Computed values

clean Mo(110) surface, surface Mo atom (bonded to 10 Mo, and to N and Ta of the adsorbate; 0.2 Å above the adsorbate-free surface's top heavy atom; one of 3 alike) beside intact adsorbed Ta(NMe2)5, areal coverage of 0.89 per square nanometer by r2SCAN on r2SCAN+rVV10 geometries (remark: partly dissociated, with a bond stretched by over 18%; at best metastable, as a reacted form is lower) => Bader charge of Mo (ground state) 0.15 e, Bader charge of Mo (with the core hole, counting its charge) -0.30 e, range of the initial-state Mo 3d5/2 shifts over the like atoms (highest less lowest) 0.06 eV